Calculated properties

r2SCAN run on amorphous indium zinc oxide with an atomic In:Zn ratio of 1:2, In atom (bonded to 5 O; to 6 O without the defect; 2.39 Å from the defect) at an O vacancy (charge +2; the missing O was bonded to 2 In and 2 Zn; nearest metals Zn at 2.1 Å, Zn at 2.3 Å, In at 2.4 Å, In at 2.4 Å and Zn at 2.8 Å) (remark: not checked against measurements; a learned potential made the glass; includes a lasting rearrangement of the glass; without the cell's charged background, about 0.2 eV higher per unit of positive charge; with the core hole its sign may differ) finished: initial-state ΔBE(In 1s) vs. the In mean in the defect-free film = 0.05 eV, ΔE_B(In 1s, initial state) with respect to the same site in the defect-free cell = 0.24 eV
r2SCAN run on amorphous multicomponent oxide with In, Ga and Zn cations in a mole ratio of 10:1:1, In atom (bonded to 5 O; 2.58 Å from the defect) at an O vacancy (charge +2; the missing O was bonded to 2 In and 1 Zn; nearest metals In at 2.4 Å, Zn at 2.5 Å, In at 2.6 Å, In at 3.3 Å and In at 3.6 Å) (remark: not checked against measurements; a learned potential made the glass; the structure isn't a minimum in HSE06; includes a lasting rearrangement of the glass; without the cell's charged background, about 0.2 eV higher per unit of positive charge; with the core hole its sign may differ) finished: initial-state ΔBE(In 1s) vs. the In mean in the defect-free film = -0.04 eV, ΔE_B(In 1s, initial state) with respect to the same site in the defect-free cell = -0.13 eV
r2SCAN run on am-In2O3, In atom (bonded to 5 O; 3.96 Å from the defect) at an O vacancy (charge +2; the missing O was bonded to 4 In; nearest metals In at 2.1 Å, In at 2.1 Å, In at 2.6 Å, In at 3.0 Å and In at 3.5 Å) (remark: not checked against measurements; a learned potential made the glass; without the cell's charged background, about 0.2 eV higher per unit of positive charge; with the core hole its sign may differ) finished: initial-state ΔBE(In 1s) vs. the In mean in the defect-free film = -0.07 eV, ΔE_B(In 1s, initial state) with respect to the same site in the defect-free cell = 0.02 eV
r2SCAN run on amorphous multicomponent oxide with In, Ga and Zn cations in a mole ratio of 1:3:2, In atom (neighbours O at 2.09, 2.12, 2.14 and 2.22 Å; H at 1.79 Å; nearest metal Zn at 3.03 Å; 1.79 Å from the defect) at an O vacancy with one H 2.5 Å away (charge -1; as H on metal; the missing O was bonded to 2 In, 1 Ga and 1 Zn; the metals nearest to the vacant site are In at 1.8 Å, In at 1.9 Å, Ga at 2.3 Å, Zn at 2.5 Å and Zn at 3.7 Å) (remark: not checked against measurements; a learned potential made the glass; metals trap two of the electrons, and in HSE06 such forms are almost never as stable as charge +1; without the cell's charged background, about 0.2 eV higher per unit of positive charge; with the core hole its sign may differ) finished: initial-state ΔBE(In 1s) vs. the In mean in the defect-free film = -0.13 eV, ΔE_B(In 1s, initial state) with respect to the same site in the defect-free cell = -0.53 eV
r2SCAN run on amorphous indium zinc oxide with an atomic In:Zn ratio of 1:1, In atom (bonded to 5 O; to 6 O without the defect; 3.99 Å from the defect) at an O vacancy holding two H (charge +2; as one H on metal and a hydroxyl; the missing O was bonded to 3 In; nearest metals In at 1.9 Å, In at 2.3 Å, In at 2.7 Å, Zn at 3.3 Å and Zn at 3.4 Å) (remark: not checked against measurements; a learned potential made the glass; includes a lasting rearrangement of the glass; without the cell's charged background, about 0.2 eV higher per unit of positive charge; with the core hole its sign may differ) finished: initial-state ΔBE(In 1s) vs. the In mean in the defect-free film = 0.17 eV, ΔE_B(In 1s, initial state) with respect to the same site in the defect-free cell = 0.70 eV
r2SCAN run on amorphous In-Ga oxide (In:Ga = 1:2), In atom (bonded to 5 O; 3.68 Å from the defect) at interstitial H (charge -1; as H on metal; nearest metals Ga at 1.7 Å, Ga at 1.9 Å, In at 3.3 Å, Ga at 3.4 Å and Ga at 3.4 Å) (remark: not checked against measurements; a learned potential made the glass; usually not the lowest form at this charge; without the cell's charged background, about 0.2 eV higher per unit of positive charge; with the core hole its sign may differ) finished: initial-state ΔBE(In 1s) vs. the In mean in the defect-free film = 0.31 eV, ΔE_B(In 1s, initial state) with respect to the same site in the defect-free cell = -0.10 eV
r2SCAN run on amorphous indium zinc oxide with an atomic In:Zn ratio of 5:1, In atom (bonded to 5 O; 4.00 Å from the defect) at an O vacancy (charge +2; the missing O was bonded to 3 In; nearest metals In at 1.9 Å, In at 2.0 Å, In at 2.2 Å, In at 3.7 Å and In at 3.9 Å) (remark: not checked against measurements; a learned potential made the glass; without the cell's charged background, about 0.2 eV higher per unit of positive charge; with the core hole its sign may differ) finished: initial-state ΔBE(In 1s) vs. the In mean in the defect-free film = -0.12 eV, ΔE_B(In 1s, initial state) with respect to the same site in the defect-free cell = 0.15 eV
r2SCAN run on amorphous In-Ga-Zn oxide (In:Ga:Zn = 5:1:6), In atom (bonded to 4 O; 3.43 Å from the defect) at an O vacancy with one H 3.7 Å away (charge -1; as H on metal; the missing O was bonded to 2 In and 2 Zn; the metals nearest to the vacant site are Zn at 1.8 Å, In at 2.0 Å, Zn at 2.3 Å, In at 2.7 Å and In at 3.4 Å) (remark: not checked against measurements; a learned potential made the glass; it may ionize in a larger cell; metals trap two of the electrons, and in HSE06 such forms are almost never as stable as charge +1; without the cell's charged background, about 0.2 eV higher per unit of positive charge; with the core hole its sign may differ) finished: initial-state ΔBE(In 1s) vs. the In mean in the defect-free film = 0.61 eV, ΔE_B(In 1s, initial state) with respect to the same site in the defect-free cell = 0.01 eV